DFT results

formula & symmetry & theory & modulus of rigidity [GPa] & Young's modulus [GPa] & expt. \\
\hline
trigonal HgMo2Te4 & P-3m1 & r2SCAN+rVV10 & 24 & 59 & - \\
orthorhombic Pt3Ag2 & Cmcm & r2SCAN meta-GGA & 45 & 126 & - \\
monoclinic Sc4Zr2C5 & C2/m & r2SCAN meta-GGA & 101 & 242 & - \\
trigonal CsPt2Sn3 & P-3m1 & r2SCAN meta-GGA & 15 & 41 & - \\
tetragonal Mn6Sn2C3 & P42/m & r2SCAN meta-GGA & 50 & 129 & - \\
orthorhombic ZrCuGe & Pnma & r2SCAN meta-GGA & 79 & 200 & - \\
monoclinic BiMg2V3O12 & C2/c & r2SCAN+U & 47 & 116 & - \\
monoclinic RbSbOF4 & P21/m & r2SCAN+rVV10 & 22 & 54 & - \\
rhombohedral Ra3Mo2O9 & R-3c & r2SCAN+U & 28 & 74 & - \\
tetragonal KGaS2 & I-42d & r2SCAN+rVV10 & 16 & 41 & - \\
orthorhombic CuMg4O5 & Pnnm & r2SCAN meta-GGA & 111 & 270 & - \\
triclinic Cs2NiPt3Ge4 & P1 & r2SCAN meta-GGA & 26 & 69 & - \\
Ba4Nd2Cu5TaO14 & Pmm2 & r2SCAN meta-GGA & 57 & 145 & - \\
orthorhombic Sc3AsSe2 & Immm & r2SCAN meta-GGA & 53 & 132 & - \\
HoIrGe & Pnma & r2SCAN meta-GGA & 72 & 187 & - \\
orthorhombic SO2 & Aea2 & r2SCAN meta-GGA & 5 & 12 & - \\
pyrite-type MgSe2 & - & r2SCAN+rVV10 & 35 & 87 & - \\
monoclinic Ca4PBr5 & C2/m & r2SCAN+rVV10 & 16 & 40 & - \\
topaz (Al2SiO4F2) & - & r2SCAN meta-GGA & 116 & 282 & Young's modulus = 300 GPa (topaz) \\
Sn14RuTe13 & R-3 & DFT (PBEsol) & 18 & 49 & - \\
Hf4ZnC3Bi & P21/m & r2SCAN meta-GGA & 97 & 237 & - \\
rhombohedral Ti5CN3 & R3 & r2SCAN meta-GGA & 145 & 359 & - \\
triclinic K3Na3LiAl3Ge2O12 & P1 & r2SCAN meta-GGA & 30 & 77 & - \\
tetragonal V2W10N13 & P4/mbm & r2SCAN meta-GGA & 218 & 539 & - \\
monoclinic PtAu2Se4 & P2/m & r2SCAN+D4 & 19 & 46 & - \\
rhombohedral Zr5Ta4C5N4 & R-3m & r2SCAN meta-GGA & 185 & 456 & - \\
tetragonal LaTeF & P4/nmm & r2SCAN+rVV10 & 38 & 96 & - \\
orthorhombic Sr2GaAl & Amm2 & r2SCAN+rVV10 & 18 & 46 & - \\
hexagonal Mg2InN & P63/mmc & r2SCAN+rVV10 & 24 & 64 & - \\
orthorhombic CaAuTlIn & Pmma & r2SCAN meta-GGA & 22 & 57 & - \\
orthorhombic HfNi2Cu4Ga6 & Immm & DFT (PBEsol) & 75 & 191 & - \\
tetragonal SiSe2 & P42/nmc & r2SCAN meta-GGA & 14 & 35 & - \\